First-principles data

r2SCAN+rVV10 with HSE06 band edges gives the BiI3/WSe2 vdW heterojunction (remark: this method failed a lab check: barrier for holes) a hole barrier from the lower sheet into the upper of 1.57 eV.
r2SCAN+rVV10 with HSE06 band edges gives MgCl2 on HfNCl (remark: this method failed a lab check: barrier for holes) a hole barrier from the lower sheet into the upper of 1.73 eV.
r2SCAN+rVV10 with HSE06 band edges predicts that In2Se3-tet on HfNBr (remark: this method failed a lab check: barrier for holes) has a hole barrier from the lower sheet into the upper of -1.51 eV.
r2SCAN+rVV10 with HSE06 band edges gives the MoSTe/MoSe2 vdW heterojunction (remark: this method failed a lab check: barrier for holes) a hole barrier from the lower sheet into the upper of -0.788 eV.
r2SCAN+rVV10 with HSE06 band edges gives the BiOCl/BiITe vdW heterojunction (remark: this method failed a lab check: barrier for holes) a hole barrier from the lower sheet into the upper of 2.39 eV.
r2SCAN+rVV10 with HSE06 band edges predicts that the GeH/InSe vdW heterojunction (remark: this method failed a lab check: barrier for holes) has a hole barrier from the lower sheet into the upper of -1.35 eV.
r2SCAN+rVV10 with HSE06 band edges gives phosphorene on SnSe (remark: this method failed a lab check: barrier for holes) a hole barrier from the lower sheet into the upper of 0.618 eV.
r2SCAN+rVV10 with HSE06 band edges predicts that the WSeS/HfNBr vdW heterojunction (remark: this method failed a lab check: barrier for holes) has a hole barrier from the lower sheet into the upper of -1.09 eV.
r2SCAN+rVV10 with HSE06 band edges predicts that the PtSe2/MoS2 vdW heterojunction (remark: this method failed a lab check: barrier for holes) has a hole barrier from the lower sheet into the upper of -0.359 eV.
r2SCAN+rVV10 with HSE06 band edges gives the PtSSe/MoS2 vdW heterojunction (remark: this method failed a lab check: barrier for holes) a hole barrier from the lower sheet into the upper of -0.210 eV.
r2SCAN+rVV10 with HSE06 band edges predicts that the CaFI/ZrSeS vdW heterojunction (remark: this method failed a lab check: barrier for holes) has a hole barrier from the lower sheet into the upper of 0.764 eV.
r2SCAN+rVV10 with HSE06 band edges predicts that the WSTe/phosphorene vdW heterojunction (remark: this method failed a lab check: barrier for holes) has a hole barrier from the lower sheet into the upper of -0.689 eV.